DFT results

orthorhombic Ga1 Mg1 Sc1 Zn1 (Pmmm) | r2SCAN meta-GGA (remark: without LO-TO splitting) | highest zone-center phonon frequency: 279 cm⁻¹